DFT results

DFT (r2SCAN) predicts that K<sub>2</sub>Ta<sub>2</sub>O<sub>5</sub> (space group P4<sub>2</sub>/mmc) has an incompressibility of 176 GPa.
DFT (r2SCAN) gives V<sub>3</sub>S<sub>5</sub> (space group C2/m) a heat of formation of -1.14 eV atom⁻¹.
DFT-PBEsol predicts that PbCeTeO<sub>6</sub> (space group Pna2<sub>1</sub>) has a calculated minimum vertical gap between the valence and conduction bands of 1.65 eV.
DFT (r2SCAN) gives TiW<sub>2</sub>Os (space group F-43m) a net spin moment of 0.00 μB/atom.
perturbation theory (r²SCAN) gives K<sub>4</sub>CdGa<sub>12</sub>Sb<sub>6</sub>P<sub>4</sub> (space group I-43m) (temperature: 900, bands: hse06, carriers: electrons, doping: 19) a high-frequency dielectric constant used as input to AMSET of 14.0.
rev-vdW-DF2 predicts that Na2N (space group Fmmm) has a mean atomic volume of 24.6 Å3/atom.
DD-r²SCANH with spin-orbit coupling gives RbLi2I3 (space group Imm2, no. 44) an energy by which the lowest direct gap exceeds the band gap with the DD-r2SCANH functional of 0.00 eV.
DFT (r2SCAN) predicts that TiSnO3 (space group I4) has a heat of formation of -2.51 eV atom⁻¹.
DFT (r2SCAN) gives Hf3Al3C5 (space group R3m) a heat of formation of -0.68 eV atom⁻¹.
DFT-PBEsol predicts that HfNb<sub>6</sub>Mo<sub>5</sub> (space group P3m1) has a ρ(300 K) of 12.8 μΩ-cm.
hybrid DFT (HSE06) gives Sc(C<sub>2</sub>H<sub>3</sub>O<sub>3</sub>N<sub>2</sub>)(OH)F (space group P-1) a mean atomic volume of 14.9 Å3/atom.
DFT (r2SCAN) predicts that Sc3TcC4 (space group Immm) has an incompressibility of 191 GPa.
hybrid DFT (HSE06) gives CsTa3O8 (space group Cmcm) a calculated bandgap of 4.78 eV.
r²SCAN+U predicts that Ba<sub>4</sub>SrFeSb<sub>2</sub>O<sub>12</sub> (space group Aea2) has a ρ of 6.32 g/cm³ and an energy relative to competing phases of 32 meV atom⁻¹.
r²SCAN+D4 gives Ge<sub>2</sub>Si<sub>3</sub>As (space group R-3m) a net spin moment of 0.00 μB/atom.
hybrid DFT (HSE06) predicts that Cs2CdSnTe4 (space group I-42m) has a calculated minimum vertical gap between the valence and conduction bands of 2.10 eV.
time-dependent r²SCAN predicts that W<sub>6</sub>OsPt (space group Pm-3) has an energy of the dominant peak in the electron energy-loss spectrum from time-dependent DFT of 26.7 eV.
hybrid DFT (HSE06) predicts that BaGeTeO<sub>6</sub> (space group P312) has a calculated minimum vertical gap between the valence and conduction bands of 5.19 eV.
Boltzmann equation in PET-MAD, on a structure that the potential relaxed and DFT didn't gives TlBaLaSc<sub>2</sub>Se<sub>2</sub>S<sub>4</sub> (space group Cc) (temperature: 300) a wave-like tunneling fraction of κ<sub>L</sub> at room temperature from the Boltzmann transport equation with a machine learning potential of 52.66 %, a 4ph share of the total scattering rate of heat-carrying phonons at room temperature (phonon BTE with an ML potential) of 11.4 %, a phonon mean free path at which the normalized cumulative κ<sub>L</sub> reaches 0.5 (BTE with an MLFF, T = 300 K) of 4.3 nm, a BTE-calculated a-axis lattice thermal conductivity κ<sub>L</sub> at room temperature using a machine learning potential (MLP) of 0.57 W/(m K), a lattice thermal conductivity κ<sub>b</sub> at room temperature from BTE calculations with an ML potential of 0.37 W/(m K) and a c-axis κ<sub>lat</sub> at room temperature from Boltzmann transport with a machine-learned force field of 0.53 W/(m K).
G0W0@r²SCAN gives ZrI<sub>2</sub> (space group P6<sub>3</sub>/mmc) an onset energy of fast electron-initiated impact ionization (G0W0) of 2.7 eV, a one-shot GW band gap adopted for the impact-ionization rate calculation of 0.75 eV, a G0W0 onset of fast hole-initiated impact ionisation of 4.6 eV and an electron lifetime τ(E<sub>c</sub> + 15 eV) from G_0W_0 of 0.49 fs. In the lab, ZrI2 (α (β-MoTe2 type), P21/m) shows a band gap of 0.1 eV (approximate, electrical).
r²SCAN+rVV10 gives Bi<sub>4</sub>Te (space group Cm) a mean atomic volume of 35.0 Å3/atom.
ensemble Monte Carlo (on r²SCAN's valleys corrected by HSE06) predicts that BeAlAsTe (space group P6<sub>3</sub>mc) (bands: hse06, direction: fastest, kelvin: 300, field: 100, length: 50) has an electron peak velocity v<sub>peak</sub> of 1.15 10⁷ cm/s, a field required for 90% of maximum electron velocity of 100 kV/cm, an electron drift velocity reduction from E<sub>peak</sub> to 2E_peak of 11 %, an electron drift velocity under an applied field of 100 kV/cm of 1.03 10⁷ cm/s, an ensemble-averaged electron energy at a field strength of 100 kV/cm of 0.105 eV and an average electron velocity over the first 50 nm at 100 kV/cm of 1.02 10⁷ cm/s.
r²SCANh gives Sr<sub>2</sub>Cu<sub>2</sub>O<sub>5</sub> (space group P2/c) a calculated bandgap of 1.65 eV.
r²SCAN+rVV10 predicts that ZrNbWO6(AsO4) (space group P2) has a mean atomic volume of 13.3 Å3/atom.
DFT (r2SCAN) predicts that SrLaTiN<sub>3</sub> (space group C2/c) has a ρ of 5.35 g/cm³, an energy relative to competing phases of 26 meV atom⁻¹ and a cohesive energy of 5.70 eV atom⁻¹.
r²SCAN+rVV10 gives Te5S (space group C2) (temperature: 300) a phonon thermal conductivity κ<sub>ph</sub> in the direction where it is highest, from the Boltzmann equation with r2SCAN at room temperature of 2.02 W/(m K), a Tr(κ<sub>L</sub>)/3 of the isotopically pure material at room temperature (BTE, r2SCAN functional) of 1.41 W/(m K), a proportion of heat-carrying phonon scattering due to four-phonon interactions in an r2SCAN BTE calculation at room temperature of 6.9 %, a r2SCAN BTE mean free path Λ<sub>50</sub> at 50% thermal conductivity accumulation at room temperature of 23.4 nm, a phononic thermal conductivity κ<sub>ph</sub> parallel to the crystallographic a axis at room temperature from the BTE at the r2SCAN level of 1.26 W/(m K) and a lattice thermal conductivity along the b axis at room temperature (BTE, r2SCAN) of 0.94 W/(m K).
rev-vdW-DF2 predicts that Cs<sub>3</sub>Au<sub>7</sub> (space group P-1) has a net spin moment of 0.00 μB/atom.
DFT (r2SCAN) predicts that the (001) surface of SnBrF (space group P212121) has a surface energy of 0.06 J/m^2.
DFT (r2SCAN) gives the (103) surface of Ag3Zn3In (space group I4mm) a surface energy of 0.84 J/m^2.
r²SCAN+rVV10 predicts that ZrSe2S (space group P21/m) has a modulus of elasticity in shear of 23 GPa and a tensile modulus of 59 GPa.
DFT (r2SCAN) predicts that the (112) facet of ScTaB<sub>4</sub> (space group Immm) has an electron work function of 4.23 eV.
r²SCAN+rVV10 gives BaZn<sub>2</sub>Se<sub>3</sub> (space group Pmn2<sub>1</sub>) an incompressibility of 48 GPa.